DFT results

Formula; Space group; Case; Method; Remark; Result
Ba4 Bi2 Ca1 N2 Sr1; Cmmm; -; r2SCAN; -; "density 5.904 g/cm^3; mean distance to the closest neighbouring atom 2.866 angstrom; average distance between Sr and its 2 nearest neighbours 2.698 angstrom; average distance between Ca and its 2 nearest neighbours 2.438 angstrom"
S3 Sr1; P-421m; (100) facet, 13.3 Å thick; GW (G₀W₀@r2SCAN); -; calculated direct band gap 3.348 eV
O4 Si1 Ti1; P-421m; neutral O self-interstitial (O_{i}), 48-atom supercell; HSE06; -; "calculated max. energy gap near EF 3.598 eV; calculated highest occupied to lowest unoccupied eigenvalue gap 3.598 eV"
Ni1 Zn3 Zr2; P63/mmc; (10-10) facet, 4.4 Å thick; PBEsol; -; E_surf 1.72 J m⁻²
fergusonite LaNbO4; -; Ru-for-Nb substitution (Ru_{Nb}), x_Ru = 12.5%; HSE06; -; "calculated highest occupied to lowest unoccupied eigenvalue gap 2.091 eV; M_tot per cell 1 μ_B; maximum atom-resolved spin moment 0.554 μ_B"
KVSe2; P63/mmc; (11-20) surface, 3.5 Å film; WC; doubtful: it includes the strain energy of another functional's geometry; E_surf 0.43 J m⁻²
K1 Li1 O1; Cmce; (001) facet, 9.6 Å thick; HSE06; -; E_surf 0.82 J m⁻²
Al5 Cu2 Ni2 Ru1; P4/mmm; -; MS-PBEl; -; electronic DOS in a window of about ±0.2 eV centered on the Fermi energy 0.309 states/eV per atom
Hf1 Pt7; I4/mmm; (100) facet, 9.9 Å thick; r2SCAN; -; "mean distance to the closest neighbouring atom 2.741 angstrom; height difference between the highest and lowest nuclei in the film 8.002 angstrom; separation of the closest pair of atoms 2.699 angstrom"
HfCuZn; P-62m; (10-10) surface, 11.7 Å film; HSE12; -; work function φ 3.90 eV
In1 Sn1 Te1; R-3m; -; PET-OMAD-S+D3(BJ) (machine-learned potential); without LO-TO splitting; highest phonon wavenumber at q = 0 (without LO–TO splitting) 204 cm^-1
Co1 Cr1 Mn2; P4/mmm; (110) facet, 6.0 Å thick; optPBE-vdW; doubtful: it includes the strain energy of another functional's geometry; E_surf 2.56 J m⁻²